Computed values

| Compound | Symmetry | Method | Interlayer sliding barrier [meV/Å^2] | Sliding energy barrier (higher value if there are two interlayer gaps) [meV/Å^2] |
|---|---|---|---|---|
| tetragonal Nb2Te | P4/nmm | r2SCAN+D4 | 4.97 | 4.97 |